Task: estimate the QSGW result for Na2PtSe2 [Cmc21, no. 36].
Answer: calculated bandgap energy 2.61 eV

Task: estimate the HSE06+D3 result for InAsSe3 [Cmc21, no. 36].
Answer: calculated bandgap energy 1.15 eV

Q: What does HSE06 give for Ga13SbAs7P7 [R3]?
A: The calculated bandgap energy is 0.64 eV.

Q: What does HSE06 give for Na2W2O7 [Cmce]?
A: The calculated bandgap energy is 5.45 eV.

Task: estimate the HSE06 result for GeS2 [I-4, no. 82].
Answer: calculated bandgap energy 3.72 eV
As measured, GeS2 (phase not stated) has a band gap of 3.4 eV.

Task: estimate the HSE06 result for KAc3GeTe3 [I4132, no. 214].
Answer: calculated bandgap energy 0.79 eV

Q: What does HSE06 give for AlF3 [P21/m, no. 11]?
A: The calculated bandgap energy is 10.20 eV.
In the lab, AlF3 (R-3c) shows a band gap of 11.0 eV (approximate value).

Task: estimate the HSE06 result for K3Sr5Sm4AsS11 [Pmma, no. 51] (remark: 4f levels left out).
Answer: calculated bandgap energy 1.85 eV

Task: estimate the r²SCAN result for Sc4Rh3Sn [Amm2, no. 38].
Answer: calculated bandgap energy 0.00 eV

Task: estimate the HSE06 result for LiBa2IO6 [Fm-3m, no. 225].
Answer: calculated bandgap energy 4.21 eV

Q: What does r²SCAN give for HfNi4Ga [F-43m, no. 216]?
A: The calculated bandgap energy is 0.00 eV.

Q: What does HSEsol give for Mg3Be8SnTe12 [P1, no. 1]?
A: The calculated bandgap energy is 1.01 eV.

Q: What does HSE06 give for MgAl2GeO6 [R-3, no. 148]?
A: The calculated bandgap energy is 5.10 eV.

Q: What does r2SCAN+rVV10 give for Li6MgTe4 [Cmcm, no. 63]?
A: The calculated bandgap energy is 2.90 eV.

Q: What does HSE06 give for K7Tl3Hg9MoS20 [C2, no. 5]?
A: The calculated bandgap energy is 1.81 eV.

Task: estimate the DD-r2SCANH with spin-orbit coupling result for π-LuBO3.
Answer: calculated bandgap energy 8.87 eV

Task: estimate the r²SCAN result for Li7Sr4CuSi4O16 [P-4].
Answer: calculated bandgap energy 2.73 eV

Task: estimate the HSE06 result for SrLa5ZnW2O13Cl5 [P-1, no. 2].
Answer: calculated bandgap energy 4.36 eV

Q: What does r²SCAN give for CsSc2OsS2 [P-3m1, no. 164]?
A: The calculated bandgap energy is 0.00 eV.

Task: estimate the HSE06 result for CoScO3 [Ibca].
Answer: calculated bandgap energy 2.67 eV

Q: What does r²SCAN give for Ge11Si5O32 [P-4, no. 81]?
A: The calculated bandgap energy is 5.03 eV.

Q: What does G0W0 with spin-orbit coupling give for Zn3Sn(CN2)4 [C2, no. 5]?
A: The calculated bandgap energy is 4.36 eV.

Q: What does DD-r2SCANH with spin-orbit coupling give for Ge2S3 [P-31m]?
A: The calculated bandgap energy is 3.42 eV.

Task: estimate the an optimally tuned hybrid with spin-orbit coupling result for needle-like SrHfSe3 [Pnma].
Answer: calculated bandgap energy 1.82 eV